Formula; Space group; Method; Lowest q = 0 optical phonon frequency ν_opt (minus sign if imaginary) [1/cm]
indium monotelluride (InTe); C2/m; r2SCAN+D3(BJ); 31.25